{"formula": "amorphous TiO2 with 4.1 OH per nm²", "case": "reaction O-H* + HfCl4 → O-HfCl3* + HCl at a full inhibitor layer of butylphosphonic acid (bound by BuPO3H2 + OH* → PC4H10O3* + H2O; 3.4 per nm²), 1.46 nm² cell, gas at 10 Pa", "xc": "transition-state theory on r2SCAN+rVV10", "remark": "not checked against measurements; a surface atom is drawn up, over an unknown barrier; from a constrained structure, not a true saddle; one patch of a glass that a learned potential made; with estimated vibrations", "log10 of the pre-exponential factor for the reaction from the adsorbed state in s⁻¹ at 250 °C": 12.7, "log10 of the forward rate constant from the adsorbed state (s⁻¹) at 250 °C": -18.6}
{"formula": "Ni2Al3", "sg": "P-3m1", "case": "off-center Cl on Ni's site", "xc": "LAK + defect scattering theory", "remark": "not checked against measurements", "average residual resistivity per at.% over crystal directions, dilute limit [μΩ cm per at.%]": 30.6}